crystal	system	theory	remark	result
low-density amorphous structure of InGaZnO4 at 4.75 grams per cubic centimetre	In atom (bonded to 5 O at 2.04 to 2.23 Å) (the higher in coupling of 2 such), quenched structure 8, no defects	r2SCAN with semicore states	such values missed their lab check, which had only other elements; a learned potential made the glass	quadrupole coupling C_Q of ¹¹⁵In 213 MHz
the reaction Si(CH3)3(OC(CH3)(CHC(CH3)(O)))* → acac* + Si(CH3)3* on Ru(0001)	acac: acetylacetonate	optB88-vdW//rev-vdW-DF2	not checked against measurements	reaction energy (each species adsorbed separately) 0.10 eV